{"formula": "In3Pt on amorphous HfO2", "xc": "r²SCAN with HSE06 band edges", "remark": "a learned potential made the glass; doubtful", "EF − Ev at the interface [eV]": 3.836}